[Meep, on r2SCAN with the gap of HSE06] Sr₄Ta₂O₉ [#165]: efficiency η of a metalens zone (λ = 365 nm) = 49 %
[Meep, on r2SCAN with the gap of HSE06] Sc₂Ti₃O₉ [#15]: efficiency η of a metalens zone (λ = 365 nm) = 86 %